Pb2SSe (Pmm2), neutral Se-on-S antisite, 32-atom cell; GGA-PBEsol; average displacement of first-nearest-neighbor atoms away from the defect site: 0.047 Å; maximum atomic displacement in the host lattice: 0.082 Å
zinc(II) oxide(101̄0) slab, 8.5 Å thin film; PBE+D3 (remark: doubtful: it includes the strain energy of another functional's geometry); surface energy γ: 1.14 J/m2
Pt₂Al₃(0001) slab (P3̄m1), 10.5 Å thin film; GGA-PBEsol (remark: doubtful: it includes the strain energy of another functional's geometry); surface energy γ: 1.63 J/m2
SnGe₄SeTe₄(112̄0) slab (R3m), 4.2 Å thin film; GGA-PBE; valence band maximum below the vacuum level: 4.49 eV
Hf₂Sn₂Se₃S₅ (Cm); PET-OMAD-S+D3(BJ) (machine-learned potential); average volume per atom: 21.9 A^3/atom
aluminium niobate (Cmc2₁); r²SCAN (remark: doubtful); harmonic mean of the directional hole effective masses: 1.387 m_0
boron phosphide (P6₃/mmc), sheet, 2 ML; r²SCAN+rVV10; cleaving energy: 0.33 J/m2
ScVGe2 (Pmn21), (100) surface, 3.7 Å film; LDA (remark: doubtful: it includes the strain energy of another functional's geometry); surface energy γ: 1.70 J/m2